Q: What does DFT-PBEsol give for hexagonal CrP (#194)?
A: The density is 4.560 g/cm³, the mean distance to the nearest neighbour is 2.254 Å, the lattice constant a is 3.904 Å, the lattice constant c is 4.578 Å and the shortest distance from Cr to another atom is 2.254 Å.
When CrP (Pnma) is measured, the density is 5.484 g/cm³ (X-ray).

Q: What does SevenNet-0 (machine-learned potential) give for monoclinic ZrNbSi4 (#13)?
A: The shear modulus (Hill average) is 50.93 GPa, the Young's modulus (Hill average) is 136.1 GPa, the Poisson's ratio (Hill average) is 0.336, the longitudinal speed of sound in a polycrystal is 6.285 km/s, the transverse speed of sound in a polycrystal is 3.126 km/s and the elastic Debye temperature is 416.7 K.